Computed values

Pd<sub>7</sub>Fe in Fm-3m, #225 | optB86b-vdW+SOC | DOS near E<sub>F</sub> (about ±0.2 eV) 1.403 states/eV per atom | maximum atom-resolved spin moment 3.303 μ_B | maximum absolute m<sub>orb</sub> over all atomic sites 0.082 μ_B
TaNb<sub>2</sub>Pd<sub>3</sub> in P4/mmm, #123 | SG4 | DOS near E<sub>F</sub> (about ±0.2 eV) 0.807 states/eV per atom
Rb<sub>2</sub>MnI<sub>5</sub>Br in I4mm, #107 | DFT-r2SCAN | DOS near E<sub>F</sub> (about ±0.2 eV) 0.309 states/eV per atom | spin polarization ratio near the Fermi energy 35.43 % | maximum atom-resolved spin moment 3.644 μ_B
Hf<sub>4</sub>CN<sub>3</sub> in Cmmm, #65 | r2SCAN+SOC | DOS near E<sub>F</sub> (about ±0.2 eV) 0.259 states/eV per atom
Ti3Sn in Pmmn, on the lattice of Ti3Al | DFT-PBEsol | DOS near E<sub>F</sub> (about ±0.2 eV) 0.996 states/eV per atom
Mn<sub>3</sub>Cu in Pm-3m, #221, keeping the Mn<sub>3</sub>Pt lattice | optB88-vdW | DOS near E<sub>F</sub> (about ±0.2 eV) 1.790 states/eV per atom | ⟨v<sub>F</sub>⟩ 1.978 10⁵ m/s | spin polarization ratio near the Fermi energy 55.21 % | maximum atom-resolved spin moment 0.726 μ_B
Y4Hg3Zn in P4/mmm, at 8 GPa | HISS | DOS near E<sub>F</sub> (about ±0.2 eV) 0.504 states/eV per atom
1T-tantalum diselenide, -0.8% strain applied along the [11-20] axis | BEEF-vdW | DOS near E<sub>F</sub> (about ±0.2 eV) 0.550 states/eV per atom | ⟨v<sub>F</sub>⟩ 4.870 10⁵ m/s | strain energy 0.571 meV per atom | uniaxial stress (tension positive) -0.942 GPa
PtCd<sub>5</sub> in Cmmm, #65 | DFT-r2SCAN | DOS near E<sub>F</sub> (about ±0.2 eV) 0.279 states/eV per atom | shear modulus (VRH average) 21.41 GPa | polycrystalline Young's modulus (Hill) 59.26 GPa | Voigt-Reuss-Hill Poisson ratio ν<sub>VRH</sub> 0.384 | polycrystalline P-wave velocity 3.235 km/s | speed of sound (shear waves, polycrystal) 1.405 km/s
LaIrAl in P-62m | DFT-r2SCAN | DOS near E<sub>F</sub> (about ±0.2 eV) 0.712 states/eV per atom
BaCaAu2Zn2 in P-3m1 | DFT (LDA) | DOS near E<sub>F</sub> (about ±0.2 eV) 0.598 states/eV per atom
ZrCo2Sb2 in I4/mmm | SOGGA | DOS near E<sub>F</sub> (about ±0.2 eV) 0.562 states/eV per atom | spin polarization ratio near the Fermi energy -6.70 % | maximum atom-resolved spin moment 0.516 μ_B